First-principles data

r²SCAN run on AsAlO3 (R3m), at 6 GPa finished: theoretical band gap = 4.1 eV
PET-OMat-S (machine-learned potential) run on PbCdSeTe (R3m), -2.4% biaxial strain in the (10-10) plane finished: volume per atom = 29 Å^3/atom
r²SCAN run on monoclinic zirconium titanium silicide ZrTi₃Si₄ (Pm), +0.5% biaxial strain in the (001) plane finished: volume per atom = 16 Å^3/atom
CHGNet 0.3.0 (machine-learned potential) run on tetragonal tantalum tungsten carbide TaWC₂ (P4/mmm), +2.4% biaxial strain in the (100) plane finished: strain energy Es = 6.077 meV per atom, average of the two in-plane principal stresses (tension taken as positive) = 3.848 GPa
PBEsol run on tetragonal magnesium cadmium zinc sulfide Mg₂CdZnS₄ (P4mm) finished: volume per atom = 18 Å^3/atom
LDA run on CuAu-ordered AlGaN₂, -2% biaxial strain in the (001) plane finished: volume per atom = 11 Å^3/atom
r²SCAN+D3(BJ) run on monoclinic tin phosphide SnP₂ (P2₁/m) (remark: doubtful) finished: electronic density of states near the Fermi level (within about 0.2 eV) = 0.096 states/eV per atom
PBE run on bromellite (beryllium oxide), +3% uniaxial strain along [11-20] finished: strain energy Es = 6.847 meV per atom, applied uniaxial stress (σ > 0 for tension) = 10.65 GPa